Calculated properties

Experiment gives AgCl (Fm-3m) an ionisation energy of 7.55 eV (UPS). According to PBEsol, the (110) surface plane of silver chloride (AgCl) [P4₂/mnm, #136] (17.5 Å film) (remark: doubtful: the cells may differ in a second way, such as a distortion that only some of them made, so their differences needn't come from the stated change) has a valence band maximum below the vacuum level of 6.34 eV.
At the optB88-vdW level, the (101) surface plane of rubidium gold sulfide (RbAuS₂) [P4/mbm, #127] (14.5 Å film) shows a valence band maximum below the vacuum level of 4.55 eV.
According to r2SCAN, the (010) surface plane of yttrium chromium manganese oxide (Y₂CrMnO₆) [P2₁/c, #14] (8.5 Å film) (remark: not the ground state) has a valence band maximum below the vacuum level of 4.63 eV.
According to HLE16, the (100) surface of CuIrS2 [C2/m] (17.5 Å film) has a valence band maximum below the vacuum level of 4.72 eV.
According to AM05, a sheet of Ga4TeSeS2 (remark: doubtful) has a valence band maximum below the vacuum level of 5.24 eV.
According to LDA, the (10-11) surface of Ti2Se3 [R-3c] (7.8 Å film) has a valence band maximum below the vacuum level of 5.00 eV.
At the HSE06 level, the (010) surface of KCNSe [P21/c] (11.2 Å film) shows a valence band maximum below the vacuum level of 6.03 eV.
At the HSE06 level, the MnOF₂ (010) surface [P2₁/c, #14] (12.3 Å film) shows a valence band maximum below the vacuum level of 7.14 eV.
According to PBEsol, the Ba₂SeTe (001) surface [Pmmn, #59] (9.6 Å film) has a valence band maximum below the vacuum level of 4.09 eV.
At the HSEsol level, the Cu₂GeS₂Te (100) surface [Imm2, #44] (7.8 Å film) shows a valence band maximum below the vacuum level of 5.65 eV.
According to r2SCAN+rVV10, a nanosheet of thallium zirconium bromide (Tl₂ZrBr₆) [R3̄, #148] (3 layers) has a valence band maximum below the vacuum level of 6.96 eV.
At the HSE12s level, the GaAl₂As₂Sb (010) surface [Imm2, #44] (12.4 Å film) shows a valence band maximum below the vacuum level of 5.13 eV.
According to BEEF-vdW, the β-nickel pyrophosphate (110) surface (14.9 Å film) (remark: not the ground state) has a valence band maximum below the vacuum level of 6.97 eV.
According to HSE06, the (110) surface plane of lanthanum copper oxide (La₃CuO₆) [P2/m, #10] (6.3 Å film) has a valence band maximum below the vacuum level of 6.05 eV.
At the r2SCAN level, the WTi₂SiC₄ (112̄0) surface [P3m1, #156] (6.5 Å film) shows a valence band maximum below the vacuum level of 3.94 eV.
According to vdW-DF3-opt1, the (100) surface of Cd4ZnSTe4 [Imm2] (4.4 Å film) has a valence band maximum below the vacuum level of 5.36 eV.
At the BLYP level, a sheet of ScOBr shows a valence band maximum below the vacuum level of 7.02 eV.
At the HSEsol level, a nanosheet of titanium tin platinum sulfide (TiSnPtS₆) [R3, #146] (4 layers) (remark: doubtful: the cells may differ in a second way, such as a distortion that only some of them made, so their differences needn't come from the stated change) shows a valence band maximum below the vacuum level of 6.95 eV.
According to PBEsol+SOC, the (001) surface plane of gadolinium ruthenium oxide (GdRuO₄) [P2₁/c, #14] (3.6 Å film) (remark: not the ground state) has a valence band maximum below the vacuum level of 4.63 eV.
At the r2SCAN level, the K₂MnCl₄Br₂ (101) surface [I4/mmm, #139] (5.7 Å film) shows a valence band maximum below the vacuum level of 6.72 eV.
At the HSE06+D3 level, a nanosheet of bismuth rhodium bromide (BiRhBr₆) [C2, #5] (2 layers) shows a valence band maximum below the vacuum level of 7.14 eV.
At the r2SCAN+D3(BJ) level, the (100) surface plane of silver copper indium selenide (AgCuIn₂Se₄) [I4̄2m, #121] (5.9 Å film) shows a valence band maximum below the vacuum level of 5.57 eV.
At the r2SCAN level, the (100) surface of Sr2CoOsO6 [I4/m] (11.0 Å film) (remark: doubtful: the run may have ended in a false, metastable or unconverged electronic or spin state) shows a valence band maximum below the vacuum level of 4.58 eV.
According to vdW-DF2, the NaAsS₂ (001) surface [C2/c, #15] (5.5 Å film) has a valence band maximum below the vacuum level of 5.60 eV.
According to vdW-DF-C09, a nanosheet of Sn₃GeS₄Se₄ has a valence band maximum below the vacuum level of 6.15 eV.
According to PBEsol, the (10-10) surface of Cs2PbCl6 [P-3m1] (6.3 Å film) has a valence band maximum below the vacuum level of 6.34 eV.
According to HSEsol, the intermetallic Cs₅CuBi₂ (101̄0) surface [R3̄m, #166] (5.6 Å film) (remark: doubtful: the k-mesh, or the interpolation on it, may be too coarse) has a valence band maximum below the vacuum level of 1.53 eV.
According to HISS, a nanosheet of copper(I) iodide (CuI) has a valence band maximum below the vacuum level of 5.94 eV.
According to rev-vdW-DF2, a sheet of NbOBr2 [P-1] (1 layer) has a valence band maximum below the vacuum level of 5.88 eV.
At the r2SCAN level, a thin (110)-oriented layer of francium selenide (Fr₂Se) (about 15 Å thick) shows a valence band maximum below the vacuum level of 3.10 eV.
According to HISS, the zircon scandium vanadate (110) surface (7.2 Å film) has a valence band maximum below the vacuum level of 9.41 eV.
At the HISS level, the (112̄0) surface plane of rubidium potassium hydride (Rb₄KH₅) [R3̄m, #166] (8.3 Å film) shows a valence band maximum below the vacuum level of 4.16 eV.